Computed values

Compound  Functional  Aluminum-nitrogen distance in the activated complex (bond being broken) [Å]  Modulus of the imaginary harmonic frequency of the transition structure on a rigid slab [cm⁻¹]  q_Bader(ads) at the TS [e]  Zero-point energy correction to the forward activation energy [eV]
loss of the last ligand from Al(N(CH₃)₃)* to form Al* and N(CH₃)₃* on Pt(111)  rev-vdW-DF2  3.31  82  1.55  -0.09